Computed values

PBEsol0 gives Ca$_{4}$BiTe$_{2}$Br [#139] (pressure: 2 GPa) a lowest optical phonon at the zone centre (negative if imaginary) of 51.29 cm⁻¹. PBEsol gives scandium gallium nitride (Sc$_{4}$Ga$_{2}$N) [#139] a lowest optical phonon at the zone centre (negative if imaginary) of 117.0 cm⁻¹. PBEsol predicts that MgSnBi2 [I-42d] has a lowest optical phonon at the zone centre (negative if imaginary) of 16.43 cm⁻¹. HSE06 predicts that intermetallic Ti$_{2}$Cr [#63] (+2.4% uniaxial strain parallel to [010]) has a lowest optical phonon at the zone centre (negative if imaginary) of 98.61 cm⁻¹. PBEsol predicts that SnGe$_{2}$SiSe$_{8}$ [#81] has a lowest optical phonon at the zone centre (negative if imaginary) of 32.84 cm⁻¹, a mean electronic relative permittivity of 7.823, a mean lattice thermal conductivity at 300 K of 0.836 W/(m K), a lattice thermal conductivity across the c axis at 300 K of 0.820 W/(m K), a lattice thermal conductivity along the c axis at 300 K of 0.868 W/(m K) and a mean lattice thermal conductivity at 300 K with a single isotope of each element of 0.843 W/(m K). rVV10 gives Sc$_{2}$SnSi$_{3}$O$_{11}$ [#1] a lowest optical phonon at the zone centre (negative if imaginary) of 62.66 cm⁻¹. PET-MAD-S 1.6+D3(BJ) (machine-learned potential) predicts that SbS2 [C2/m] (+1% biaxial strain in the (001) plane, other dimensions held) has a lowest optical phonon at the zone centre (negative if imaginary) of 48.24 cm⁻¹. MACE-MPA-0+D3(BJ) (machine-learned potential) gives rhombohedral yttrium scandium aluminum sulfide Y2ScAlS6 [R3, #146] a lowest optical phonon at the zone centre (negative if imaginary) of 95.95 cm⁻¹.